Relaxed structures from a DFT study of SiH2Cl2 adsorbed on fluorinated hexagonal La2O3(0001), with 15.0 F per nm²

They can include metastable forms and reference structures, such as a clean host or a free molecule. Learned potentials proposed many of the starting structures, and made any amorphous part.

A slab (Cl2F18H2La36O45Si), relaxed in r2SCAN+rVV10 with the first 45 atoms held:
104
Lattice="11.7859 0 0 -5.893 10.2069 0 0 0 32" pbc="T T F"
O 1.963 1.134 5
O 5.891 1.134 5
O 9.82 1.134 5
O -0.001 4.536 5
O 3.927 4.536 5
O 7.856 4.536 5
O -1.966 7.938 5
O 1.963 7.938 5
O 5.891 7.938 5
La -0.001 2.267 5.603
La 3.928 2.267 5.603
La 7.856 2.267 5.603
La -1.965 5.67 5.603
La 1.963 5.67 5.603
La 5.892 5.67 5.603
La -3.93 9.072 5.603
La -0.001 9.072 5.603
La 3.928 9.072 5.603
O 3.926 0 7.106
O 7.855 0 7.106
O 11.784 0 7.106
O 1.962 3.402 7.106
O 5.891 3.402 7.106
O 9.82 3.402 7.106
O -0.002 6.805 7.106
O 3.926 6.805 7.106
O 7.855 6.805 7.106
La 1.96 1.131 8.585
La 5.888 1.131 8.585
La 9.817 1.131 8.585
La -0.005 4.533 8.585
La 3.924 4.533 8.585
La 7.853 4.533 8.585
La -1.969 7.936 8.585
La 1.96 7.936 8.585
La 5.888 7.936 8.585
O -0.004 2.265 9.241
O 3.924 2.265 9.241
O 7.853 2.265 9.241
O -1.968 5.668 9.241
O 1.96 5.668 9.241
O 5.889 5.668 9.241
O -3.933 9.07 9.241
O -0.004 9.07 9.241
O 3.924 9.07 9.241
O 2.003 1.1 10.964
O -2.036 7.902 10.974
O 5.878 7.995 10.972
O 9.713 1.043 11.117
O 5.885 1.276 11.116
O 3.952 4.524 11.143
O 7.949 4.473 11.149
O -0.005 4.562 11.119
O 1.985 7.913 11.128
La 7.871 2.24 11.724
La 3.814 2.262 11.68
La -1.904 5.747 11.708
La 5.969 5.782 11.699
La 3.944 8.982 11.692
La -3.933 9.084 11.733
La 0.027 2.181 11.761
La 1.963 5.649 11.761
La -0.1 9.094 11.753
O 1.762 3.019 13.186
O 4.458 6.718 13.235
O -0.293 7.219 13.203
O -4.071 7.146 13.39
O -2.17 9.992 13.376
O -5.57 10.181 13.397
O -1.263 2.836 13.596
F 6.157 4.266 13.597
O 1.134 9.926 13.563
F 4.324 2.516 14.102
F 3.659 9.222 14.142
F -2.052 5.328 14.189
O 1.937 5.713 14.186
F 7.848 2.355 14.263
La 2.172 1.17 14.769
La -2.076 7.798 14.751
La 5.822 8.117 14.778
La 0.19 4.279 14.873
La 3.974 4.914 14.88
La 1.609 7.934 14.894
La 5.93 1.006 15.165
La 9.949 1.207 15.15
La 7.815 4.573 15.399
F -3.916 9.105 15.637
F 0.236 2.085 15.907
F 2.372 3.541 15.911
F 5.954 5.939 15.868
F -0.178 6.433 15.887
F 3.644 7.102 15.908
F -0.318 8.998 15.91
F 7.965 0.255 16.189
F 6.064 3.222 16.2
F 3.896 0.907 16.3
F 9.561 3.323 16.303
F 5.195 9.754 16.317
F -3.163 6.458 16.407
Cl 0.267 4.491 18.241
H -1.254 6.984 18.189
Cl 1.601 7.59 18.239
Si -0.024 6.454 18.783
H -0.04 6.46 20.256

A slab (Cl2F18H2La36O45Si), relaxed in r2SCAN+rVV10 with the first 45 atoms held:
104
Lattice="11.7859 0 0 -5.893 10.2069 0 0 0 32" pbc="T T F"
O 1.963 1.134 5
O 5.891 1.134 5
O 9.82 1.134 5
O -0.001 4.536 5
O 3.927 4.536 5
O 7.856 4.536 5
O -1.966 7.938 5
O 1.963 7.938 5
O 5.891 7.938 5
La -0.001 2.267 5.603
La 3.928 2.267 5.603
La 7.856 2.267 5.603
La -1.965 5.67 5.603
La 1.963 5.67 5.603
La 5.892 5.67 5.603
La -3.93 9.072 5.603
La -0.001 9.072 5.603
La 3.928 9.072 5.603
O 3.926 0 7.106
O 7.855 0 7.106
O 11.784 0 7.106
O 1.962 3.402 7.106
O 5.891 3.402 7.106
O 9.82 3.402 7.106
O -0.002 6.805 7.106
O 3.926 6.805 7.106
O 7.855 6.805 7.106
La 1.96 1.131 8.585
La 5.888 1.131 8.585
La 9.817 1.131 8.585
La -0.005 4.533 8.585
La 3.924 4.533 8.585
La 7.853 4.533 8.585
La -1.969 7.936 8.585
La 1.96 7.936 8.585
La 5.888 7.936 8.585
O -0.004 2.265 9.241
O 3.924 2.265 9.241
O 7.853 2.265 9.241
O -1.968 5.668 9.241
O 1.96 5.668 9.241
O 5.889 5.668 9.241
O -3.933 9.07 9.241
O -0.004 9.07 9.241
O 3.924 9.07 9.241
O 2.005 1.096 10.956
O -2.037 7.898 10.979
O 5.873 7.991 10.976
O 9.708 1.043 11.12
O 5.887 1.279 11.108
O 3.965 4.522 11.142
O 7.943 4.481 11.15
O -0.005 4.574 11.11
O 1.981 7.91 11.139
La 0.03 2.186 11.743
La 7.873 2.246 11.73
La 3.814 2.255 11.676
La 1.974 5.635 11.748
La -1.906 5.74 11.723
La 5.968 5.785 11.714
La 3.942 8.985 11.692
La -3.935 9.085 11.736
La -0.104 9.106 11.749
O 1.768 3.004 13.173
O -0.304 7.243 13.228
O 4.456 6.712 13.264
O 0.262 0.003 13.397
O -4.084 7.22 13.401
O -2.165 10.012 13.364
O -1.281 2.889 13.527
O 1.17 9.975 13.531
F 6.189 4.348 13.669
F 4.34 2.546 14.086
F 3.645 9.172 14.15
F -2.115 5.361 14.221
O 1.922 5.692 14.153
F 7.845 2.419 14.275
La 2.178 1.2 14.76
La -2.083 7.823 14.781
La 1.591 7.901 14.833
La 5.825 8.121 14.793
La 0.151 4.292 14.866
La 3.968 4.919 14.904
La 9.958 1.193 15.035
La 5.948 1.027 15.15
La 7.797 4.579 15.531
F -3.93 9.149 15.635
F 0.22 2.073 15.855
F 2.326 3.565 15.927
F 5.921 5.971 15.924
F -0.145 6.433 15.905
F -0.264 9.012 15.895
F 3.54 7.063 15.968
F 7.99 0.407 16.204
F 5.978 3.248 16.202
F 9.688 3.353 16.197
F 3.91 0.909 16.277
F 5.155 9.771 16.302
F -3.211 6.529 16.419
H 10.109 1.879 18.303
Cl -0.278 4.436 18.416
Cl 8.158 3.999 18.749
Si -1.756 3.16 19.017
H -1.622 3.002 20.474

A slab (Cl2F18H2La36O45Si), relaxed in r2SCAN+rVV10 with the first 45 atoms held:
104
Lattice="11.7859 0 0 -5.893 10.2069 0 0 0 32" pbc="T T F"
O 1.963 1.134 5
O 5.891 1.134 5
O 9.82 1.134 5
O -0.001 4.536 5
O 3.927 4.536 5
O 7.856 4.536 5
O -1.966 7.938 5
O 1.963 7.938 5
O 5.891 7.938 5
La -0.001 2.267 5.603
La 3.928 2.267 5.603
La 7.856 2.267 5.603
La -1.965 5.67 5.603
La 1.963 5.67 5.603
La 5.892 5.67 5.603
La -3.93 9.072 5.603
La -0.001 9.072 5.603
La 3.928 9.072 5.603
O 3.926 0 7.106
O 7.855 0 7.106
O 11.784 0 7.106
O 1.962 3.402 7.106
O 5.891 3.402 7.106
O 9.82 3.402 7.106
O -0.002 6.805 7.106
O 3.926 6.805 7.106
O 7.855 6.805 7.106
La 1.96 1.131 8.585
La 5.888 1.131 8.585
La 9.817 1.131 8.585
La -0.005 4.533 8.585
La 3.924 4.533 8.585
La 7.853 4.533 8.585
La -1.969 7.936 8.585
La 1.96 7.936 8.585
La 5.888 7.936 8.585
O -0.004 2.265 9.241
O 3.924 2.265 9.241
O 7.853 2.265 9.241
O -1.968 5.668 9.241
O 1.96 5.668 9.241
O 5.889 5.668 9.241
O -3.933 9.07 9.241
O -0.004 9.07 9.241
O 3.924 9.07 9.241
O 2.006 1.101 10.964
O -2.037 7.901 10.973
O 5.875 7.991 10.971
O 9.708 1.041 11.115
O 5.887 1.273 11.119
O 3.956 4.52 11.146
O 7.946 4.473 11.146
O -0.003 4.565 11.116
O 1.981 7.919 11.133
La 0.024 2.182 11.749
La 7.872 2.247 11.73
La 3.818 2.258 11.684
La -1.904 5.745 11.708
La 5.971 5.782 11.703
La 3.946 8.982 11.691
La -3.935 9.083 11.733
La 1.968 5.651 11.752
La -0.106 9.094 11.765
O 1.758 3.024 13.184
O 4.462 6.713 13.242
O -0.313 7.206 13.212
O -4.084 7.156 13.39
O -2.199 9.979 13.366
O -5.597 10.194 13.394
O -1.293 2.855 13.553
F 6.157 4.264 13.606
O 1.091 9.916 13.6
F 4.321 2.503 14.12
F 3.644 9.207 14.138
F -2.081 5.335 14.19
O 1.936 5.723 14.166
F 7.834 2.352 14.278
La 2.153 1.168 14.757
La 0.174 4.297 14.829
La -2.087 7.795 14.759
La 5.813 8.109 14.781
La 3.961 4.908 14.875
La 1.598 7.928 14.911
La 9.955 1.209 15.116
La 5.93 1.008 15.224
La 7.808 4.569 15.421
F -3.93 9.105 15.632
F 0.225 2.11 15.876
F 2.331 3.586 15.93
F 5.938 5.933 15.868
F -0.171 6.397 15.915
F 3.621 7.079 15.931
F -0.326 8.986 15.944
F 8.002 0.251 16.16
F 6.057 3.226 16.234
F 3.855 0.883 16.29
F 9.596 3.342 16.283
F 5.199 9.768 16.302
F -3.192 6.471 16.407
Cl 1.706 7.919 18.236
H -1.177 8.268 18.337
Cl 6.007 0.643 18.661
Si 0.019 8.828 18.98
H 0.042 8.623 20.437

A slab (Cl2F18H2La36O45Si), relaxed in r2SCAN+rVV10 with the first 45 atoms held:
104
Lattice="11.7859 0 0 -5.893 10.2069 0 0 0 32" pbc="T T F"
O 1.963 1.134 5
O 5.891 1.134 5
O 9.82 1.134 5
O -0.001 4.536 5
O 3.927 4.536 5
O 7.856 4.536 5
O -1.966 7.938 5
O 1.963 7.938 5
O 5.891 7.938 5
La -0.001 2.267 5.603
La 3.928 2.267 5.603
La 7.856 2.267 5.603
La -1.965 5.67 5.603
La 1.963 5.67 5.603
La 5.892 5.67 5.603
La -3.93 9.072 5.603
La -0.001 9.072 5.603
La 3.928 9.072 5.603
O 3.926 0 7.106
O 7.855 0 7.106
O 11.784 0 7.106
O 1.962 3.402 7.106
O 5.891 3.402 7.106
O 9.82 3.402 7.106
O -0.002 6.805 7.106
O 3.926 6.805 7.106
O 7.855 6.805 7.106
La 1.96 1.131 8.585
La 5.888 1.131 8.585
La 9.817 1.131 8.585
La -0.005 4.533 8.585
La 3.924 4.533 8.585
La 7.853 4.533 8.585
La -1.969 7.936 8.585
La 1.96 7.936 8.585
La 5.888 7.936 8.585
O -0.004 2.265 9.241
O 3.924 2.265 9.241
O 7.853 2.265 9.241
O -1.968 5.668 9.241
O 1.96 5.668 9.241
O 5.889 5.668 9.241
O -3.933 9.07 9.241
O -0.004 9.07 9.241
O 3.924 9.07 9.241
O 2.004 1.096 10.96
O -2.036 7.897 10.977
O 5.878 7.995 10.976
O 9.714 1.042 11.116
O 5.88 1.279 11.107
O 3.958 4.524 11.141
O -0.006 4.569 11.115
O 1.984 7.911 11.131
O 7.946 4.479 11.153
La 7.871 2.238 11.719
La 3.811 2.258 11.682
La 1.969 5.642 11.747
La -1.906 5.744 11.717
La 5.967 5.786 11.704
La 3.943 8.985 11.691
La -3.93 9.085 11.742
La -0.102 9.103 11.747
La 0.029 2.184 11.759
O 1.763 3.002 13.184
O -0.287 7.245 13.223
O 4.461 6.722 13.256
O -4.071 7.163 13.409
O -2.161 10.001 13.373
O -5.585 10.192 13.398
O 1.175 9.964 13.52
O -1.286 2.874 13.56
F 6.148 4.292 13.614
F 4.323 2.527 14.104
F 3.666 9.2 14.146
F 7.839 2.392 14.246
F -2.048 5.359 14.212
O 1.938 5.698 14.159
La 2.176 1.182 14.784
La -2.062 7.815 14.788
La 1.612 7.922 14.841
La 5.828 8.125 14.79
La 0.181 4.302 14.87
La 3.973 4.918 14.893
La 5.95 1.019 15.139
La 9.935 1.212 15.089
La 7.807 4.595 15.412
F -3.917 9.12 15.642
F 0.205 2.1 15.858
F 2.361 3.54 15.908
F 5.935 5.957 15.891
F -0.124 6.441 15.909
F -0.259 9.005 15.892
F 3.573 7.078 15.956
F 7.977 0.296 16.176
F 6.053 3.233 16.195
F 3.934 0.868 16.274
F 9.538 3.309 16.282
F 5.19 9.786 16.304
F -3.182 6.482 16.41
H 10.709 1.676 18.239
Cl 0.165 4.29 18.226
Cl 1.788 1.339 18.474
Si 0.065 2.339 18.886
H -0.087 2.415 20.349

A slab (Cl2F18H2La36O45Si), relaxed in r2SCAN+rVV10 with the first 45 atoms held:
104
Lattice="11.7859 0 0 -5.893 10.2069 0 0 0 32" pbc="T T F"
O 1.963 1.134 5
O 5.891 1.134 5
O 9.82 1.134 5
O -0.001 4.536 5
O 3.927 4.536 5
O 7.856 4.536 5
O -1.966 7.938 5
O 1.963 7.938 5
O 5.891 7.938 5
La -0.001 2.267 5.603
La 3.928 2.267 5.603
La 7.856 2.267 5.603
La -1.965 5.67 5.603
La 1.963 5.67 5.603
La 5.892 5.67 5.603
La -3.93 9.072 5.603
La -0.001 9.072 5.603
La 3.928 9.072 5.603
O 3.926 0 7.106
O 7.855 0 7.106
O 11.784 0 7.106
O 1.962 3.402 7.106
O 5.891 3.402 7.106
O 9.82 3.402 7.106
O -0.002 6.805 7.106
O 3.926 6.805 7.106
O 7.855 6.805 7.106
La 1.96 1.131 8.585
La 5.888 1.131 8.585
La 9.817 1.131 8.585
La -0.005 4.533 8.585
La 3.924 4.533 8.585
La 7.853 4.533 8.585
La -1.969 7.936 8.585
La 1.96 7.936 8.585
La 5.888 7.936 8.585
O -0.004 2.265 9.241
O 3.924 2.265 9.241
O 7.853 2.265 9.241
O -1.968 5.668 9.241
O 1.96 5.668 9.241
O 5.889 5.668 9.241
O -3.933 9.07 9.241
O -0.004 9.07 9.241
O 3.924 9.07 9.241
O 2.005 1.099 10.959
O -2.033 7.898 10.975
O 5.878 7.994 10.974
O 9.713 1.043 11.111
O 5.883 1.28 11.107
O 3.96 4.524 11.142
O -0.009 4.567 11.12
O 1.984 7.912 11.137
O 7.946 4.475 11.154
La 7.873 2.235 11.73
La 3.813 2.258 11.679
La 1.969 5.64 11.747
La -1.911 5.745 11.713
La 5.969 5.786 11.707
La 3.945 8.986 11.693
La -3.93 9.085 11.739
La -0.105 9.105 11.746
La 0.026 2.178 11.755
O 1.757 3.018 13.176
O -0.287 7.242 13.227
O 4.46 6.729 13.254
O -4.068 7.17 13.396
O -2.156 10.009 13.364
O -5.567 10.191 13.392
O 1.166 9.97 13.52
O -1.277 2.85 13.571
F 6.164 4.3 13.626
F 4.324 2.538 14.098
F 3.672 9.228 14.148
F -2.062 5.348 14.201
O 1.944 5.706 14.16
F 7.851 2.39 14.274
La 2.172 1.182 14.767
La 0.182 4.29 14.842
La -2.067 7.808 14.782
La 1.614 7.935 14.822
La 5.832 8.126 14.787
La 3.974 4.922 14.896
La 5.938 1.021 15.146
La 9.949 1.223 15.144
La 7.813 4.587 15.443
F -3.911 9.125 15.631
F 0.233 2.109 15.886
F 2.355 3.544 15.907
F 5.938 5.956 15.887
F -0.134 6.413 15.924
F 3.593 7.098 15.949
F -0.274 9.002 15.876
F 7.967 0.297 16.178
F 6.05 3.23 16.203
F 3.91 0.896 16.277
F 9.615 3.366 16.287
F 5.207 9.778 16.305
F -3.192 6.493 16.406
H 1.916 5.495 17.499
H 1.541 7.931 17.593
Si 1.693 6.674 18.353
Cl -0.007 6.386 19.432
Cl 3.304 6.884 19.578
